Calculated properties

Compound & Symmetry & System & Theory & Remark & Result \\
\hline
CrZn6 & I4/mmm & - & PBEsol+DMFT & - & largest lasting moment of a d shell in the paramagnet 1.218 μB; largest instantaneous moment of a d shell 2.305 μB \\
Fe$_{2}$NiPt$_{3}$ (110) & P4/mmm & 7.6 Å slab & PBEsol+DMFT & - & largest lasting moment of a d shell in the paramagnet 2.869 μB; largest instantaneous moment of a d shell 3.003 μB \\
α-molybdenum diboride & - & - & PBEsol+DMFT & - & largest lasting moment of a d shell in the paramagnet 0.147 μB; largest instantaneous moment of a d shell 1.742 μB \\
Ca$_{2}$MnPd$_{9}$ & P4/mmm & neutral vacancy on the Ca sublattice (VCa), cell size N$_{atoms}$ = 24 & PBEsol+DMFT & - & largest lasting moment of a d shell in the paramagnet 4.133 μB; largest instantaneous moment of a d shell 4.205 μB \\
C$_{5}$NbTa$_{3}$V & R3m & - & PBEsol+DMFT & - & largest lasting moment of a d shell in the paramagnet 0.176 μB; largest instantaneous moment of a d shell 1.766 μB \\
KO$_{6}$RuTe & P312 & - & PBEsol+DMFT & not the ground state & largest lasting moment of a d shell in the paramagnet 2.381 μB; largest instantaneous moment of a d shell 2.698 μB \\
IrRh$_{2}$Zn & I$\bar{4}$m2 & - & PBEsol+DMFT & - & largest lasting moment of a d shell in the paramagnet 0.074 μB; largest instantaneous moment of a d shell 1.235 μB; mass enhancement of the quasiparticles 1.096 \\
PdTa$_{4}$ & Fmmm & - & PBEsol+DMFT & - & largest lasting moment of a d shell in the paramagnet 0.015 μB; largest instantaneous moment of a d shell 0.795 μB; mass enhancement of the quasiparticles 1.003 \\
Co$_{4}$Ga$_{3}$Mn & R$\bar{3}$m & Fe-for-Co substitution (FeCo) (8-fold site), 1 out of 16 & PBEsol+DMFT & - & largest lasting moment of a d shell in the paramagnet 3.324 μB; largest instantaneous moment of a d shell 3.525 μB \\
Al$_{4}$Co$_{2}$CuRu & I4/mmm & - & PBEsol+DMFT & - & largest lasting moment of a d shell in the paramagnet 0.127 μB; largest instantaneous moment of a d shell 1.362 μB; mass enhancement of the quasiparticles 1.239 \\
Ir$_{2}$LaScTi (100) & I$\bar{4}$m2 & 4.3 Å slab & PBEsol+DMFT & - & largest lasting moment of a d shell in the paramagnet 0.188 μB; largest instantaneous moment of a d shell 1.581 μB; mass enhancement of the quasiparticles 1.091 \\
MgMnPd6 & I4mm & (100) surface, 3.9 Å film & PBEsol+DMFT & - & largest lasting moment of a d shell in the paramagnet 4.249 μB; largest instantaneous moment of a d shell 4.309 μB \\